When Al1 Ga2 N2 P1 in Imm2, #44 is calculated with SCAN+rVV10, the ΔH_f is -0.6 eV/atom.

When La4CuAg2In in R-3m is calculated with PET-MAD-S 1.6 (machine-learned potential), the ΔH_f is -0.3 eV/atom.

We ran mBEEF on H6 Mg1 Sr2 in P-3m1, #164 and found that its computed energy band gap is 3.5 eV.

When α-Y2Si2O7 (-1% uniaxial strain along [001]) is calculated with HSE06, the computed minimum direct band gap is 6.683 eV.